Computed values

Q: What does ωB97M-V/SMD//B3LYP-D4 with no outer waters give for aqueous [Fe(C3H2O4)3]³⁻ (octahedral, sextet, ligand bound by 6 carboxyl O; ligand, in any protonation state: malonate)?
A: The Fe charge in Knizia's intrinsic atomic orbital scheme is 1.90 e, the mean intrinsic atomic orbital charge per malonate ligand is -1.63 e and the Nα − Nβ on Fe is 4.33.